clean MgO(100) surface, B atom (bonded to 3 F, and to O of the surface) of intact adsorbed BF3, coverage = 0.71/nm2 by r²SCAN+rVV10 → smallest bonded B–F distance 1.38 Å, d_max(B–F) 1.43 Å, B–O(surf) bond length 1.46 Å, vertical distance above the highest heavy atom of the adsorbate-free surface 1.6 Å